Simulation summary

Calculations on AgTa2O6 (space group C2/m) with HSE06 yield a calculated lowest direct bandgap of 2.05 eV and a calculated Eg^SOC of 1.80 eV.